Relaxed structures from a DFT study of these cases:
- a Ga vacancy with added H near the interface of Al2SiO5 on GaN(0001)
- a Ga vacancy near the interface of Al2SiO5 on GaN(0001)

They can include metastable forms and reference structures, such as a clean host or a free molecule. Learned potentials proposed many of the starting structures, and made any amorphous part.

A periodic cell (Al30Ga74H5N75O76Si15, charge +3, net moment 1 μB), relaxed in r2SCAN:
275
Lattice="11.4785 0 0 -0.4415 11.47 0 0.5053 -0.5656 23.5528" pbc="T T T"
N 3.608 0.936 0.029
N 7.252 8.62 0.049
N 0.494 1.678 0.095
N 2.716 3.975 0.095
N 8.1 5.556 0.075
N 10.301 7.853 0.079
N 1 10.139 0.067
N 9.394 10.884 0.092
Ga 8.469 0.718 0.537
Ga 5.403 1.504 0.494
Ga 3.642 7.537 0.549
Ga 7.594 3.753 0.586
Ga 4.536 4.511 0.56
Ga 1.435 5.311 0.635
Ga 9.89 6.018 0.623
Ga 6.722 6.837 0.618
Ga 5.864 9.842 0.572
Ga 2.825 10.572 0.602
Ga 2.272 2.203 0.701
Ga 10.73 3.014 0.706
Ga 0.6 8.336 0.681
Ga 8.954 9.091 0.728
Ga -0.319 11.391 0.74
N 8.487 0.709 2.513
N 5.415 1.462 2.479
N 7.616 3.764 2.544
N 4.531 4.492 2.528
N 5.87 9.908 2.535
N 2.312 2.2 2.625
N 10.712 3.001 2.64
N 1.441 5.318 2.602
N 9.837 6.057 2.587
N 6.748 6.832 2.576
N 3.634 7.58 2.554
N 0.584 8.345 2.632
N 2.775 10.642 2.568
N 8.966 9.122 2.651
N -0.332 11.399 2.66
Ga 4.972 6.279 3.114
Ga 6.729 0.214 3.185
Ga 3.669 0.947 3.211
Ga 8.925 2.491 3.201
Ga 5.85 3.238 3.173
Ga 2.773 4.003 3.177
Ga 11.152 4.792 3.228
Ga 8.056 5.55 3.194
Ga 1.912 7.077 3.248
Ga 10.282 7.834 3.238
Ga 7.172 8.618 3.197
Ga 4.106 9.373 3.16
Ga 1.024 10.144 3.24
Ga 9.364 10.919 3.242
Ga 0.553 1.72 3.274
N 5.852 3.242 5.125
N 2.746 3.992 5.128
N 4.972 6.263 5.06
N 4.115 9.398 5.139
N 6.74 0.224 5.154
N 3.654 0.953 5.185
N 0.55 1.729 5.225
N 8.934 2.506 5.169
N 11.136 4.799 5.183
N 8.04 5.567 5.174
N 10.277 7.855 5.202
N 7.166 8.627 5.161
N 1.012 10.161 5.201
N 9.374 10.925 5.196
N 1.926 7.088 5.281
Ga 1.439 5.235 5.747
Ga 6.674 6.837 5.71
Ga 3.785 7.593 5.676
Ga 11.584 -0.052 5.833
Ga 8.494 0.732 5.815
Ga 5.411 1.488 5.815
Ga 2.331 2.23 5.832
Ga 10.697 3.011 5.806
Ga 7.589 3.772 5.783
Ga 4.512 4.509 5.788
Ga 9.804 6.065 5.796
Ga 0.555 8.395 5.784
Ga 8.927 9.135 5.792
Ga 5.868 9.922 5.799
Ga 2.787 10.643 5.825
N 4.452 4.434 7.656
N 1.439 5.288 7.742
N 6.439 6.948 7.696
N 4.006 7.563 7.692
N 11.578 -0.073 7.805
N 8.515 0.75 7.786
N 5.403 1.476 7.787
N 2.293 2.21 7.816
N 10.71 3.046 7.772
N 7.574 3.8 7.759
N 9.743 6.078 7.754
N 0.655 8.353 7.786
N 8.942 9.126 7.758
N 5.881 9.955 7.771
N 2.789 10.603 7.815
Ga 2.063 7.051 7.86
Ga 5.761 3.329 8.346
Ga 7.913 5.61 8.335
N 5.142 6.816 8.338
Ga 10.285 7.844 8.336
Ga 6.746 0.259 8.402
Ga 3.646 0.951 8.41
Ga 0.52 1.734 8.406
Ga 8.943 2.55 8.375
Ga 2.802 4.036 8.389
Ga 11.137 4.835 8.389
Ga 7.165 8.673 8.402
Ga 9.364 10.914 8.431
Ga 4.171 9.385 8.46
Ga 1.007 10.171 8.453
H 2.644 7.189 9.889
N 10.292 7.86 10.248
N 5.769 3.353 10.327
N 7.993 5.63 10.289
N 6.731 0.279 10.383
N 3.616 0.946 10.429
N 0.498 1.768 10.38
N 8.966 2.576 10.356
N 2.763 4.096 10.379
N 11.209 4.878 10.364
N 7.156 8.623 10.356
N 4.145 9.36 10.402
N 9.32 10.922 10.419
N 0.947 10.222 10.464
Ga 7.566 3.819 10.796
N 2.094 7.187 10.751
Ga 5.377 1.54 10.918
Ga 2.281 2.285 10.894
Ga 9.811 6.119 10.873
Ga 0.536 8.4 10.922
Ga 8.488 0.798 10.98
Ga 10.721 3.103 10.998
Ga 6.721 6.879 11.022
Ga 8.952 9.083 11.019
Ga 5.89 9.955 10.983
Ga 2.776 10.598 11.026
Ga 11.482 0.019 11.078
Ga 4.483 4.575 11.126
Ga 1.495 5.359 11.062
O 4.912 6.418 11.143
Ga 3.697 7.93 11.705
H 9.061 8.781 12.519
O 0.3 7.934 12.647
O 7.472 3.782 12.673
O 9.726 5.65 12.719
O 2.922 9.618 12.684
O 5.394 1.736 12.814
O 2.183 2.197 12.756
O 5.784 9.81 12.825
O 11.022 0.522 12.931
O 8.276 1.104 12.861
O 11.105 3.285 12.909
O 4.134 4.171 12.943
O 7.005 6.571 12.902
O 1.361 5.502 12.988
Al 7.011 2.23 13.408
Al 8.103 5.256 13.399
Al 0.593 1.888 13.54
Al 11.205 4.972 13.48
O 3.927 7.229 13.524
Al 3.761 1.919 13.599
Al 9.494 0.37 13.969
O 3.292 0.347 14.091
Al 2.355 6.502 14.135
Al 5.72 6.981 14.09
Si 0.195 8.512 14.116
O 8.168 10.251 14.067
O 0.864 9.984 14.163
Si 6.516 9.954 14.227
Si 2.508 10.27 14.155
Si 4.297 4.488 14.514
O 10.214 8.22 14.732
O 6.758 8.363 14.792
O 5.564 5.406 14.854
O 8.472 4.919 15.033
O 1.132 7.457 15.032
O 7.101 2.431 15.076
O 4.023 2.947 15.088
Al 8.64 8.824 15.061
O 0.814 1.801 15.213
O 11.108 5.276 15.249
O 3.031 5.291 15.251
O 5.925 10.924 15.329
O 3.145 9.714 15.525
O 9.677 0.858 15.583
Si 9.681 4.849 16.034
Al 1.073 0.748 16.511
Al 11.52 6.783 16.495
Si 6.679 2.497 16.583
O 8.759 9.466 16.592
O 10.072 3.397 16.698
O 0.681 10.505 16.706
O 5.315 1.609 16.868
Al 3.598 2.395 16.851
Al 6.177 -0.084 16.992
O 2.782 0.826 17.048
O 9.703 6.17 17.016
O 1.919 3.439 17.057
Al 2.85 5.034 17.108
Al 2.822 10.492 17.078
Al 9.488 1.465 17.178
O 6.799 3.9 17.295
O 1.485 6.171 17.379
O 7.607 1.355 17.459
Al 0.262 3.229 17.522
O 11.245 8.139 17.546
O 4.152 3.891 17.726
O 3.9 6.579 17.694
O 11.388 1.41 17.837
O 6.748 6.812 17.799
Si 0.476 9.482 17.946
O 6.696 10.127 18.01
O 4.358 10.741 17.976
O 2.117 9.108 18.121
Si 8.305 9.742 18.075
Al 8.463 6.705 18.346
Al 2.403 7.359 18.423
O 9.415 -0.207 18.455
Si 5.324 6.881 18.544
Al 5.675 4.098 18.631
O 11.318 4.123 18.943
O 8.579 8.399 18.922
O 9.207 2.49 19.024
Al 5.368 9.976 19.232
O 11.404 10.31 19.183
Al 10.891 0.242 19.296
O 8.818 5.223 19.281
O 4.895 8.272 19.263
Al 7.609 1.72 19.443
Si 9.81 4.004 19.517
O 5.393 5.579 19.569
O 6.271 2.818 19.652
O 2.074 6.959 20.023
O 7.02 0.178 20.083
O 10.745 0.945 20.949
O 10.214 3.692 21.13
O 5.325 9.997 21.069
O 1.787 -0.368 21.343
O 7.854 2.134 21.276
O 1.476 2.573 21.315
O 2.335 4.743 21.313
O 9.385 7.269 21.328
O 6.349 7.51 21.346
O 8.016 9.845 21.307
O 4.674 2.708 21.409
O 2.913 8.999 21.392
Si 6.32 2.986 21.508
O 6.754 4.532 21.504
Al 5.677 5.886 21.532
O 0.288 6.02 21.471
Si 2.418 6.375 21.484
O 4.055 6.675 21.513
O 0.218 8.659 21.46
Si 6.732 10.784 21.491
Al 0.5 4.229 21.591
Al 4.599 8.425 21.583
Al 9.549 2.124 21.704
Al 7.936 8.134 21.701
Al 0.903 1.008 21.8
Al 3.096 3.237 21.797
Si 1.516 9.586 21.841
Si 10.877 7.312 21.868
H 4.054 0.365 22.562
H 8.551 5.002 22.607
H 9.909 10.247 22.625
N 7.191 -0.337 23.254
N 6.371 2.689 23.391
N 2.322 6.532 23.382
N 9.501 1.938 23.534
N 11.698 4.169 23.52
N 5.491 5.726 23.544
N 4.639 8.746 23.521

A periodic cell (Al30Ga74H5N75O76Si15, charge +5, net moment 1 μB), relaxed in r2SCAN:
275
Lattice="11.4785 0 0 -0.4415 11.47 0 0.5053 -0.5656 23.5528" pbc="T T T"
N 7.29 8.598 0.025
N 4.182 9.338 0
N 3.629 0.929 0.074
N 0.509 1.673 0.107
N 2.737 3.959 0.117
N 8.122 5.536 0.069
N 10.338 7.838 0.071
N 1.043 10.133 0.07
N 9.432 10.871 0.102
N 4.997 6.275 0.377
Ga 8.509 0.71 0.537
Ga 5.432 1.47 0.518
Ga 7.608 3.732 0.597
Ga 9.924 6.008 0.634
Ga 6.817 6.846 0.647
Ga 3.612 7.588 0.575
Ga 5.925 9.838 0.599
Ga 2.846 10.582 0.645
Ga 2.282 2.188 0.731
Ga 10.744 3.007 0.709
Ga 4.524 4.426 0.657
Ga 1.461 5.298 0.655
Ga 0.622 8.337 0.689
Ga 8.991 9.079 0.728
Ga -0.285 11.381 0.748
N 8.511 0.685 2.52
N 5.438 1.439 2.513
N 10.73 2.984 2.648
N 7.633 3.742 2.563
N 4.539 4.466 2.614
N 1.461 5.293 2.616
N 9.863 6.038 2.597
N 6.788 6.815 2.605
N 3.638 7.579 2.565
N 0.596 8.332 2.627
N 5.896 9.875 2.566
N 2.794 10.619 2.604
N 2.329 2.19 2.662
N 8.988 9.096 2.657
N -0.307 11.375 2.673
Ga 4.987 6.288 3.104
Ga 6.757 0.188 3.197
Ga 3.684 0.925 3.23
Ga 8.95 2.462 3.204
Ga 5.876 3.21 3.199
Ga 2.768 3.991 3.232
Ga 8.092 5.52 3.209
Ga 7.207 8.599 3.229
Ga 4.124 9.35 3.2
Ga 0.565 1.694 3.284
Ga 11.176 4.772 3.25
Ga 1.909 7.06 3.256
Ga 10.31 7.816 3.259
Ga 1.037 10.112 3.27
Ga 9.39 10.892 3.251
N 4.981 6.294 5.052
N 6.747 0.189 5.172
N 3.664 0.922 5.205
N 0.571 1.695 5.24
N 8.952 2.462 5.174
N 5.859 3.235 5.18
N 2.774 3.998 5.213
N 11.166 4.771 5.21
N 8.066 5.53 5.189
N 1.913 7.06 5.223
N 10.305 7.826 5.225
N 7.186 8.587 5.205
N 4.111 9.34 5.188
N 1.019 10.11 5.23
N 9.389 10.882 5.213
Ga 4.549 4.557 5.697
Ga 6.698 6.792 5.7
Ga 3.706 7.537 5.726
Ga 0.123 -0.095 5.848
Ga 8.51 0.685 5.821
Ga 5.419 1.455 5.807
Ga 2.345 2.207 5.828
Ga 10.718 2.979 5.806
Ga 7.632 3.733 5.782
Ga 1.451 5.279 5.822
Ga 9.835 6.043 5.808
Ga 8.957 9.091 5.822
Ga 5.865 9.878 5.8
Ga 2.785 10.604 5.839
Ga 0.596 8.332 5.859
N 4.602 4.851 7.71
N 6.403 6.717 7.712
N 3.914 7.326 7.729
N 11.59 -0.107 7.824
N 8.506 0.682 7.792
N 5.39 1.521 7.78
N 2.368 2.242 7.814
N 10.72 2.986 7.769
N 7.617 3.735 7.756
N 1.434 5.293 7.79
N 9.77 6.047 7.773
N 0.652 8.305 7.842
N 8.915 9.044 7.799
N 5.851 9.897 7.772
N 2.796 10.545 7.828
N 4.972 6.299 8.098
Ga 7.991 5.519 8.34
Ga 6.73 0.223 8.401
Ga 3.657 0.903 8.419
Ga 0.547 1.703 8.406
Ga 8.969 2.466 8.385
Ga 5.844 3.32 8.365
Ga 2.763 4.065 8.411
Ga 11.135 4.768 8.388
Ga 10.302 7.809 8.407
Ga 7.113 8.596 8.403
Ga 9.361 10.855 8.449
Ga 1.98 7.009 8.464
Ga 4.158 9.286 8.452
Ga 1.001 10.116 8.493
H 4.965 6.291 9.148
N 5.787 3.291 10.309
N 11.18 4.783 10.349
N 8.026 5.556 10.282
N 7.122 8.569 10.34
N 6.706 0.216 10.368
N 3.618 0.898 10.398
N 0.502 1.702 10.37
N 8.961 2.5 10.356
N 2.766 4.028 10.361
N 2.008 7.067 10.427
N 10.312 7.808 10.355
N 4.111 9.279 10.389
N 9.307 10.86 10.435
N 0.941 10.152 10.499
Ga 7.591 3.756 10.815
O 4.965 6.281 10.765
Ga 5.364 1.47 10.928
Ga 2.278 2.21 10.889
Ga 9.825 6.04 10.889
Ga 8.464 0.73 10.989
Ga 10.714 3.019 11.003
Ga 1.454 5.301 11.004
Ga 6.797 6.825 11.001
Ga 0.592 8.313 10.992
Ga 8.926 9.037 11.039
Ga 5.846 9.898 10.998
Ga 11.478 -0.045 11.089
Ga 4.483 4.449 11.117
Ga 2.765 10.571 11.067
Ga 3.649 7.651 11.305
H 8.889 8.684 12.528
O 2.183 2.117 12.746
O 7.434 3.777 12.675
O 9.693 5.615 12.733
O 8.247 1.107 12.845
O 5.354 1.746 12.81
O 6.911 6.534 12.838
O 0.871 7.99 12.806
O 5.783 9.911 12.816
O 3.028 10.039 12.783
O 10.996 0.49 12.917
O 11.08 3.216 12.902
O 4.108 4.193 12.9
O 1.272 5.458 12.9
O 3.844 7.233 13.198
Al 6.981 2.218 13.408
Al 8.047 5.258 13.406
Al 0.583 1.833 13.547
Al 11.169 4.895 13.48
Al 3.753 2 13.647
Al 2.167 6.691 13.915
Al 9.47 0.383 13.961
Al 5.625 7.08 13.979
O 8.137 10.285 14.055
Si 0.299 8.658 14.19
Si 6.489 10.002 14.227
O 0.897 10.152 14.229
Si 2.55 10.493 14.254
O 3.287 0.578 14.476
Si 4.182 4.631 14.457
O 10.227 8.419 14.496
O 6.707 8.387 14.706
O 5.438 5.556 14.81
O 8.41 4.999 15.049
Al 8.636 8.852 14.989
O 7.103 2.441 15.066
O 3.985 3.103 15.081
O 2.888 5.444 15.094
O 1.078 7.532 15.148
O 0.723 1.782 15.227
O 11.086 5.264 15.227
O 5.923 10.942 15.369
O 9.614 0.844 15.582
O 3.142 9.781 15.577
Si 9.653 4.876 16.009
Al 1.036 0.764 16.543
Si 6.643 2.521 16.559
Al 11.53 6.808 16.567
O 8.647 9.337 16.583
O 9.991 3.409 16.662
O 5.262 1.654 16.834
Al 3.515 2.433 16.796
O 0.689 10.522 16.772
O 1.836 3.499 16.911
Al 6.132 -0.028 17.017
Al 2.764 5.079 16.968
O 9.723 6.202 16.993
Al 2.758 10.549 17.125
O 2.712 0.892 17.163
Al 9.44 1.45 17.171
O 6.719 3.938 17.249
Al 11.679 3.255 17.441
O 1.478 6.212 17.441
O 7.56 1.422 17.498
O 3.907 6.61 17.467
O 6.802 6.89 17.603
O 11.183 8.181 17.581
O 4.029 3.929 17.693
O 11.335 1.447 17.833
Si 0.458 9.494 18.012
O 4.318 10.782 17.997
Si 8.273 9.75 18.063
O 6.674 10.218 18.089
Si 5.342 6.918 18.239
O 2.1 9.119 18.172
Al 8.48 6.761 18.281
O 9.435 -0.214 18.361
Al 2.492 7.384 18.41
Al 5.56 4.068 18.534
O 11.292 4.202 18.843
O 8.528 8.426 18.959
O 9.199 2.565 19.055
O 4.853 8.207 19.092
Al 5.284 9.877 19.156
O 11.378 10.34 19.235
Al 10.853 0.272 19.292
O 8.79 5.29 19.276
O 5.416 5.645 19.328
Al 7.591 1.918 19.507
Si 9.823 4.084 19.495
O 6.178 2.934 19.69
O 2.258 6.949 20.022
O 7.344 0.395 20.306
O 10.723 0.998 20.943
Al 5.637 6.038 21.038
O 5.452 10.019 20.955
O 10.286 3.772 21.102
O 1.484 2.581 21.338
O 7.851 2.559 21.308
O 2.449 4.717 21.327
O 9.473 7.23 21.315
O 6.405 7.564 21.269
O 1.787 -0.349 21.362
O 0.311 8.641 21.45
O 2.999 9.097 21.377
O 8.121 9.83 21.358
O 4.652 2.451 21.478
O 0.452 6.045 21.478
Si 2.451 6.349 21.5
Si 6.853 10.792 21.497
Si 6.212 3.018 21.594
Al 0.563 4.224 21.604
O 4.127 6.714 21.616
Al 9.54 2.22 21.679
O 6.251 4.633 21.725
Al 8.022 8.119 21.662
Al 4.643 8.512 21.666
Al 0.881 1.017 21.802
Al 3.132 3.174 21.816
Si 1.572 9.613 21.843
Si 10.962 7.307 21.865
H 4.079 0.382 22.606
H 8.614 5 22.6
H 9.936 10.238 22.634
N 7.23 -0.364 23.276
N 2.355 6.527 23.4
N 9.51 1.938 23.514
N 6.366 2.677 23.453
N 11.727 4.168 23.525

A periodic cell (Al30Ga74H5N75O76Si15, charge +5, net moment 1 μB), relaxed in r2SCAN:
275
Lattice="11.4785 0 0 -0.4415 11.47 0 0.5053 -0.5656 23.5528" pbc="T T T"
N 3.609 0.925 0.042
N 0.492 1.669 0.096
N 2.717 3.96 0.099
N 8.109 5.543 0.086
N 4.992 6.28 0.065
N 10.303 7.841 0.07
N 7.265 8.615 0.057
N 1.004 10.131 0.068
N 9.404 10.874 0.097
Ga 8.478 0.707 0.526
Ga 5.406 1.485 0.487
Ga 4.531 4.481 0.539
Ga 3.627 7.544 0.494
Ga 7.598 3.734 0.571
Ga 1.429 5.295 0.613
Ga 9.907 6.009 0.609
Ga 6.748 6.836 0.593
Ga 5.869 9.835 0.558
Ga 2.824 10.559 0.592
Ga 2.267 2.187 0.695
Ga 10.73 3.006 0.693
Ga 0.594 8.334 0.666
Ga 8.97 9.082 0.723
Ga -0.31 11.38 0.736
N 8.493 0.682 2.515
N 5.417 1.44 2.491
N 7.624 3.737 2.547
N 5.869 9.886 2.546
N 2.314 2.187 2.636
N 10.717 2.982 2.64
N 4.528 4.471 2.576
N 1.439 5.291 2.59
N 9.854 6.041 2.587
N 6.767 6.815 2.611
N 3.62 7.575 2.565
N 0.576 8.334 2.615
N 2.772 10.622 2.576
N 8.975 9.101 2.657
N -0.325 11.377 2.666
Ga 4.967 6.287 2.889
Ga 5.869 3.205 3.143
Ga 6.738 0.192 3.177
Ga 3.666 0.923 3.202
Ga 8.94 2.457 3.188
Ga 2.745 3.989 3.164
Ga 11.161 4.768 3.232
Ga 8.09 5.511 3.162
Ga 1.88 7.055 3.214
Ga 10.294 7.817 3.244
Ga 7.188 8.621 3.179
Ga 4.103 9.362 3.15
Ga 1.021 10.114 3.249
Ga 9.375 10.898 3.243
Ga 0.552 1.694 3.266
N 5.87 3.21 5.143
N 6.742 0.189 5.16
N 3.654 0.933 5.188
N 0.559 1.694 5.228
N 8.946 2.46 5.164
N 2.737 3.987 5.172
N 11.163 4.766 5.197
N 8.087 5.511 5.16
N 4.973 6.293 5.174
N 1.872 7.056 5.199
N 10.289 7.828 5.217
N 7.188 8.623 5.177
N 4.101 9.377 5.16
N 1.009 10.113 5.219
N 9.383 10.892 5.208
Ga 4.507 4.417 5.619
Ga 6.824 6.833 5.613
Ga 3.6 7.635 5.663
Ga 11.593 -0.091 5.845
Ga 8.503 0.689 5.819
Ga 5.413 1.436 5.802
Ga 2.322 2.195 5.822
Ga 10.71 2.976 5.802
Ga 7.633 3.724 5.776
Ga 1.436 5.274 5.817
Ga 9.851 6.04 5.805
Ga 8.964 9.111 5.818
Ga 5.856 9.892 5.796
Ga 2.764 10.629 5.835
Ga 0.568 8.344 5.858
H 4.986 6.265 6.197
N 7.614 3.733 7.742
N 4.615 4.899 7.733
N 6.352 6.699 7.728
N 11.589 -0.105 7.821
N 8.501 0.684 7.79
N 5.388 1.533 7.77
N 2.369 2.253 7.804
N 10.717 2.988 7.763
N 1.431 5.291 7.778
N 9.763 6.048 7.764
N 3.946 7.293 7.751
N 0.656 8.304 7.835
N 8.91 9.045 7.788
N 5.845 9.904 7.761
N 2.796 10.547 7.819
N 4.976 6.297 7.967
Ga 7.987 5.509 8.345
Ga 6.726 0.231 8.409
Ga 3.656 0.911 8.424
Ga 0.545 1.707 8.412
Ga 8.969 2.466 8.391
Ga 5.848 3.33 8.379
Ga 2.755 4.075 8.43
Ga 11.131 4.768 8.396
Ga 10.299 7.81 8.409
Ga 7.105 8.605 8.4
Ga 1.98 6.997 8.474
Ga 4.161 9.29 8.462
Ga 1.003 10.119 8.499
Ga 9.359 10.859 8.456
N 5.785 3.295 10.313
N 8.028 5.557 10.273
N 7.123 8.563 10.318
N 6.701 0.214 10.373
N 3.619 0.905 10.39
N 0.504 1.71 10.371
N 8.962 2.505 10.358
N 2.769 4.033 10.368
N 11.183 4.79 10.352
N 2.009 7.064 10.42
N 10.317 7.812 10.352
N 4.103 9.279 10.389
N 9.307 10.864 10.437
N 0.945 10.159 10.501
Ga 7.59 3.762 10.826
O 4.964 6.279 10.813
Ga 5.361 1.475 10.944
Ga 2.282 2.215 10.899
Ga 9.822 6.046 10.898
Ga 8.462 0.733 10.998
Ga 10.718 3.027 11.018
Ga 1.458 5.306 11.024
Ga 6.767 6.814 10.977
Ga 0.601 8.316 10.991
Ga 8.919 9.034 11.036
Ga 5.845 9.886 10.991
Ga 11.48 -0.037 11.1
Ga 4.489 4.477 11.127
Ga 2.769 10.578 11.082
Ga 3.674 7.622 11.29
H 8.875 8.674 12.518
O 2.191 2.13 12.749
O 7.439 3.79 12.68
O 9.704 5.622 12.735
O 8.245 1.119 12.847
O 5.359 1.754 12.817
O 6.952 6.563 12.824
O 0.927 8.016 12.79
O 5.833 9.789 12.802
O 3.096 10.13 12.802
O 11.007 0.513 12.92
O 11.095 3.236 12.909
O 4.108 4.184 12.921
O 1.293 5.473 12.921
O 3.864 7.254 13.206
Al 6.983 2.232 13.425
Al 8.054 5.271 13.421
Al 11.181 4.916 13.498
Al 0.598 1.852 13.566
Al 3.761 2.051 13.667
Al 2.217 6.698 13.94
Al 9.479 0.408 13.966
Al 5.666 7.109 13.966
O 8.176 10.297 14.036
Si 0.349 8.678 14.174
Si 6.535 9.984 14.21
O 0.942 10.173 14.213
Si 2.587 10.547 14.275
O 10.272 8.427 14.437
O 3.284 0.637 14.512
Si 4.222 4.652 14.479
O 6.777 8.388 14.734
O 5.497 5.569 14.779
Al 8.696 8.864 14.971
O 7.102 2.485 15.076
O 4.013 3.135 15.113
O 8.449 4.987 15.053
O 2.954 5.487 15.144
O 1.117 7.553 15.14
O 0.754 1.823 15.244
O 11.104 5.301 15.241
O 5.934 10.969 15.29
O 9.624 0.907 15.572
O 3.183 9.836 15.596
Si 9.676 4.899 16.038
O 8.8 9.39 16.547
Al 1.085 0.793 16.552
Si 6.646 2.537 16.575
Al 11.554 6.814 16.551
O 10.05 3.45 16.713
O 0.696 10.55 16.748
O 5.28 1.649 16.819
Al 3.567 2.455 16.846
Al 6.16 -0.053 16.959
O 1.893 3.519 16.983
Al 2.839 5.106 17.047
O 9.726 6.227 17.009
O 2.746 0.91 17.206
Al 9.469 1.493 17.173
Al 2.823 10.575 17.166
O 6.761 3.936 17.293
O 1.493 6.209 17.433
O 7.57 1.39 17.461
Al 0.255 3.271 17.507
O 11.242 8.187 17.566
O 4.111 3.952 17.735
O 3.919 6.644 17.684
O 11.364 1.454 17.838
O 6.759 6.845 17.806
O 6.708 10.135 17.941
Si 0.483 9.521 17.983
Si 8.316 9.746 18.01
O 4.383 10.806 18.02
O 2.124 9.154 18.174
Al 8.473 6.744 18.338
O 9.422 -0.196 18.38
Al 2.43 7.404 18.442
Si 5.336 6.924 18.54
Al 5.64 4.128 18.626
O 8.58 8.439 18.92
O 9.185 2.502 19.034
O 11.321 4.126 18.964
Al 5.424 10.024 19.231
O 11.393 10.345 19.216
Al 10.869 0.271 19.272
O 8.822 5.248 19.262
O 4.926 8.307 19.305
Al 7.581 1.734 19.42
Si 9.799 4.019 19.51
O 5.395 5.616 19.575
O 6.25 2.844 19.656
O 2.112 6.976 20.04
O 7.055 0.159 20.056
O 10.728 0.951 20.943
O 10.189 3.707 21.133
O 5.348 10.018 21.085
O 7.824 2.12 21.279
O 1.464 2.569 21.317
O 2.35 4.731 21.315
O 9.395 7.258 21.323
O 8.043 9.853 21.337
O 1.797 -0.362 21.359
O 4.669 2.663 21.433
O 6.363 7.511 21.368
O 2.931 9.016 21.402
Si 6.306 2.974 21.497
O 6.725 4.524 21.539
Al 5.68 5.892 21.489
O 0.316 6.02 21.468
Si 2.419 6.362 21.487
Al 4.613 8.436 21.541
O 0.23 8.656 21.46
Si 6.755 10.79 21.492
Al 0.495 4.219 21.557
O 4.064 6.673 21.561
Al 9.532 2.127 21.684
Al 7.955 8.138 21.69
Al 0.885 1 21.788
Al 3.09 3.214 21.787
Si 1.526 9.588 21.835
Si 10.89 7.308 21.854
H 4.052 0.355 22.574
H 8.566 4.989 22.616
H 9.919 10.235 22.629
N 7.202 -0.343 23.266
N 6.37 2.675 23.411
N 2.316 6.519 23.39
N 9.499 1.929 23.525
N 11.698 4.157 23.506
N 4.647 8.746 23.519
